When an extra Mo atom in amorphous TiSi2O6 (charge +3, Fermi level at mid-gap, mean over cells' lowest sites) is calculated with HSE06 on r²SCAN geometries (remark: not checked against measurements; a learned potential made the glass), the solution energy relative to an isolated Mo atom is -4.60 eV.

We ran r²SCAN+rVV10//rev-vdW-DF2 on the reaction AlI3* → AlI2* + I* on Al-terminated Al3Ti(110) precovered with 10.0 Cl per nm² (1.4 nm² cell) (remark: the same calculation in rev-vdW-DF2 missed its lab check on clean surfaces' barriers; the surface itself rearranges; the layer has a lower arrangement that the search missed; may include the slab's own magnetism; may include a further rebuilding of the surface) and found that its ETS − EIS, with the adsorbed reactant as initial state is 1.42 eV.

When an O atom (bonded to Ru; one of 2 alike) of intact adsorbed RuO4 on Si(110):H with a single H on every topmost Si atom (adsorption density 0.80 nm⁻²) is calculated with r²SCAN on r²SCAN+rVV10 geometries (remark: at best metastable, as a reacted form is lower; a bond of the surface opens), the net Bader charge of the oxygen atom in the ground state is -0.61 e.

When the gas-phase conversion of Ta(CH3)3Cl2 to Ta(CH3)2Cl2I via protonolysis by HI with release of CH4 is calculated with ωB97M-V//ωB97X-D3(BJ) (remark: this method missed its lab check on transition metals' reaction enthalpies), the enthalpy of reaction at 298 K is -133.3 kJ mol⁻¹, the ΔrG(100 °C, 1 bar) is -130.1 kJ mol⁻¹, the ΔrG(200 °C, 1 bar) is -129.2 kJ mol⁻¹, the ΔrG(300 °C, 1 bar) is -128.0 kJ mol⁻¹ and the ΔrG(400 °C, 1 bar) is -126.6 kJ mol⁻¹.

When an O atom (bonded to 3 Ga; 3.52 Å from the defect) at an O vacancy (charge +2; the missing O was bonded to 2 In and 2 Ga; nearest metals Ga at 2.2 Å, In at 2.4 Å, In at 2.5 Å, Ga at 3.0 Å and Ga at 3.3 Å) in amorphous indium gallium zinc oxide with an atomic ratio of In:Ga:Zn = 2:3:1 is calculated with r2SCAN meta-GGA (remark: such values missed their lab check; a learned potential made the glass), the ¹⁷O C_Q is 5.62 MHz and the η (EFG) is 0.09.

When gaseous WHEt5 (name: pentaethylhydridotungsten) is calculated with ωB97M-V//ωB97X-D3(BJ) (remark: not checked against measurements), the vertical ionization potential is 8.45 eV, the adiabatic ionisation potential (AIP) for forming the rearranged cation is 5.52 eV, the EA (vertical) is 0.40 eV, the adiabatic electron affinity EA_ad (anion undergoes rearrangement) is 1.27 eV and the vertical detachment energy of the rearranged negative ion is 1.67 eV.

When a single layer of SnS-type SnGeSeTe with Ge and Se in the upper sublayer and Sn and Te in the lower sublayer (paraelectric phase, fully relaxed) is calculated with DFT-LDA (remark: not checked against measurements; the gap closes away from the polar form, so it's sensitive to the k-mesh), the total-energy difference E − E(polar) is 105.14 meV per 4-atom cell.

When Mg on Al's site next to Zn on Al's site in alpha-Al2O3 (R-3c) (charge +1, spin 3/2, about C1 symmetry, nucleus: O with 3 Al at 1.87 to 2.06 Å and 1 Mg at 2.33 Å, with the most spin) is calculated with HSE06 hybrid DFT, the ¹⁷O principal hyperfine coupling constant (smallest in magnitude) is 20.7 MHz, the ¹⁷O A-tensor eigenvalue of intermediate magnitude is 20.8 MHz, the largest-magnitude principal value of the ¹⁷O hyperfine tensor is -91.2 MHz and the core-polarisation term of the isotropic ¹⁷O HFCC is 31.3 MHz.

When Ge on Ga's site next to Zn on Ga's site in beta-Ga2O3 (C2/m) (charge +1, spin 1/2, on the Ga site with 4 O at a mean 1.84 Å and the Ga site with 4 O at a mean 1.84 Å, about C1 symmetry, nucleus: Ga with 4 O at 1.81 to 1.91 Å, 1.91 Å from the atom with the most spin) is calculated with DD-PBE0 on HSE06 geometries (remark: the isotropic part lacks core polarization), the isotropic hf interaction constant a of ⁶⁹Ga is -65.7 MHz and the ⁶⁹Ga anisotropic hyperfine parameter b (A∥ = a + 2b) is -0.97 MHz.

When an H atom (neighbours In at 1.89 Å (which has 4 O), In at 1.91 Å (5 O); nearest O at 2.33 and 2.35 Å) at an O vacancy with one H 3.6 Å away (charge 0; as H on metal; the missing O was bonded to 3 In and 1 Ga; the metals nearest to the vacant site are Zn at 1.7 Å, Ga at 1.8 Å, In at 2.5 Å, Zn at 2.9 Å and Zn at 3.5 Å) in amorphous In-Ga-Zn oxide (In:Ga:Zn = 3:1:2) is calculated with LAK on r²SCAN geometries (remark: not checked against measurements; a learned potential made the glass; this form is never the stable one in HSE06), the ¹H isotropic hyperfine coupling constant is 21.3 MHz, the smallest-magnitude principal value of the ¹H hyperfine tensor is 20.5 MHz, the principal hyperfine parameter Aii of ¹H (second largest in magnitude) is 20.7 MHz and the ¹H hyperfine interaction along the principal axis of strongest coupling is 22.5 MHz.

We ran r2SCAN meta-GGA on the vacancy-Fe pair (VN–FeGa) in GaN (gallium mononitride) (N↑ − N↓ equivalent to 4 μB at q = 0 and 3 μB at q = -1) (remark: such energies were too low in their lab check) and found that its E_abs for electron photoemission to the conduction band from q = -1 (vertical) is 1.37 eV and its Eem^vert (h⁺ capture, initial q = -1) is 1.00 eV.

We ran PBE0-D3(BJ)//ωB97X-D3(BJ) on the gas-phase oxygen transfer WCp2 + N2O → WOCp2 + N2 (remark: the same calculation in ωB97M-V missed its lab check on activation energies; spin-contaminated; strong spin-orbit coupling is left out; a far lower saddle may exist) and found that its ΔH‡ (298 K, singlet path, vs. separated reactants) is 45.1 kJ mol⁻¹.

We ran RPBE at r²SCAN's lattice on interstitial C (C_i) in C (carbon) (Fd-3m, cubic) (charge -1, D2 but nearly D2d symmetry, local vibrational mode: the 2nd highest of 2) and found that its harm. freq. is 1575 1/cm.

When zinc blende ZnO with Zr on 4.17% of the cation sites and compensating vacancies on 4.17% of the cation sites (stress-free, one quasi-random Zn44Zr2O48 cell) is calculated with HSE06 on r²SCAN+rVV10 geometries (remark: not checked against measurements), the energy relative to the wurtzite-type (B4) structure is 9.6 meV per formula unit.

We ran HSE06 hybrid DFT on the vacancy-Si pair (VN–SiB) in hexagonal boron nitride (at the measured lattice, charge +1, spin 1/2, about C2 symmetry, nucleus: N with 3 B at 1.41 to 1.45 Å, 1.41 Å from the atom with the most spin, mean of 2 alike) and found that its ¹⁴N A-tensor eigenvalue of smallest magnitude is 10.5 MHz, its nitrogen-14 hyperfine interaction tensor eigenvalue with the middle absolute value is 11.7 MHz, its largest-magnitude principal value of the ¹⁴N hyperfine tensor is 18.4 MHz and its core-polarization contribution to the ¹⁴N isotropic hyperfine coupling constant is -1.34 MHz.

We ran GGA-PBEsol on rock salt ZnO with Li on 4.17% of the cation sites and compensating vacancies on 2.08% of the O sites (stress-free, one quasi-random Zn46Li2O47 cell) (remark: the same calculation in HSE06 missed its lab check) and found that its calculated bandgap energy (counting any defect levels) is 0.74 eV.